crystal, system, theory, remark, result
the reaction Al(N(CH3)2)Cl2* → AlCl2* + N(CH3)2* on Al/Cu-terminated θ-CuAl2(101), -, rev-vdW-DF2, this method puts whole depositions too far uphill, energy of reaction with all species adsorbed separately 0.45 eV
amorphous SiO2 with 4.1 OH per nm², "etch step (*O)2SiF2 + HF(g) + NH3(g) → (*O)SiF3 + *OH + NH3(g) (HF breaking the Si-O back bond, with NH3 as the proton's relay), at a site where one Si atom starts bonded to F at 1.58, F at 1.58, O at 1.59, O at 1.61 Å, 1.45 nm² cell", HSE06-D3(BJ)//r2SCAN+rVV10, "not checked against measurements; one patch of a glass that a learned potential made; one site of one small amorphous model; the product is barely a minimum; the reference surface relaxed to a lower form; the surface is metastable, as it has a lower form", "reaction energy from the separated reactants to the adsorbed products, before desorption -1.09 eV"
Me-amd_ads → CH3NC(CH3)NCH2_ads + H_ads on Cu(111), "Me-amd: N,N'-dimethylacetamidinate", r2SCAN+rVV10//rev-vdW-DF2, not checked against measurements, energy of reaction with all species adsorbed separately 0.46 eV
O loss from adsorbed HCOOH to give CHOH* and O* on Ir(111) after preadsorption of 1.9 C5H5 per nm², 1.61 nm² surface supercell, optB88-vdW//rev-vdW-DF2, not checked against measurements; the layer has a lower arrangement that the search missed, energy of reaction with all species adsorbed separately 0.18 eV
AlH2* + CuI* -> AlH2I* + Cu* on Al/Cu-terminated η2 CuAl (001) (lattice parameters b < c < a), -, r2SCAN+rVV10//rev-vdW-DF2, this method puts whole depositions too far uphill, energy of reaction with all species adsorbed separately 0.54 eV
H-covered Ge(110) with one adatom bound to each topmost Ge, "etch step (*Ge)(*GeH)2GeH + Br2(g) → (*Ge)(*GeH)GeHBr + *GeHBr (Br2 breaking the Ge-Ge chain bond), 1.36 nm² supercell", RPBE//r2SCAN+rVV10, not checked against measurements, "relative energy of the product (separated reactants = 0) -0.09 eV; ΔE_rxn (separated reactants → product, best site found) -0.49 eV"
CH2N* → HCN* + H* on the Al-terminated Ni2Al3(10-11) surface, -, RPBE//rev-vdW-DF2, not checked against measurements, energy of reaction with all species adsorbed separately 0.24 eV
clean InP(110) surface, "etch step SF4(g) → 2 F (each on 1 In) + SF2 (on 1 P) (SF4 breaking its S-F bond), surface unit cell of 1.47 nm²", HSE06-D3(BJ)//r2SCAN+rVV10, not checked against measurements, "energy of reaction, separated reactants to product -1.35 eV"
dissociation of acac* to CH3C(O)CHC(CH2)O* + H* on the NiAl(100) surface with Al termination, acac: acetylacetonate, rev-vdW-DF2, not checked against measurements, energy of reaction with all species adsorbed separately -0.83 eV
the reaction Mo(CH2CHCH2)Cp(CO)2* → Mo(CH2CCH2)Cp(CO)2* + H* on Mo(111), -, rev-vdW-DF2, this method puts whole depositions too far uphill, energy of reaction with all species adsorbed separately -0.47 eV
SiF2I* → SiF2* + I* on Co/Si-terminated CoSi2(110), -, r2SCAN+rVV10//rev-vdW-DF2, not checked against measurements, energy of reaction with all species adsorbed separately -0.07 eV
BH3* → BH2* + H* on Ru(10-15) with 2.4 Me-amd per nm², "1.69 nm² cell, Me-amd: N,N'-dimethylacetamidinate", r2SCAN+rVV10//rev-vdW-DF2, not checked against measurements, energy of reaction with all species adsorbed separately -0.44 eV